DFT results

* As$_{2}$O$_{3}$ (C2): HSE12s theoretical E$_{g}$ 4.74 eV [experiment: As2O3 (phase not stated): band gap 4.0 eV]